Formula & Space group & Theory & Remark & Result \\
\hline
FeIO & #13 & B1WC & doubtful & calculated band gap Eg 1.19 eV \\
HfTaW2C4 & C2/m & PET-OMat-S (machine-learned potential) & - & B0 308 GPa \\